DFT results

HfO2 (Pca21), C on O's site next to Sc on Hf's site, charge 0, spin 1/2, on the O site with 3 Hf at a mean 2.10 Å, about C1 symmetry, nucleus: Hf with 7 O at 2.03 to 2.25 Å, 4.64 Å from the atom with the most spin; DFT-HSE06 (remark: this charge is never the stable one; the electron may be partly the host's own; the isotropic part lacks core polarization); isotropic component of the ¹⁷⁷Hf hyperfine tensor: 10.6 MHz; dipolar ¹⁷⁷Hf hyperfine coupling constant T (A∥ = a_iso + 2T): 0.56 MHz